Calculated properties

* FeNi3Ge3As (11-1) surface (space group Pm): DFT (r2SCAN) surface energy 1.35 J/m2
* Y2Te2S (space group Pnma): r2SCAN+rVV10 formation energy -1.82 eV/atom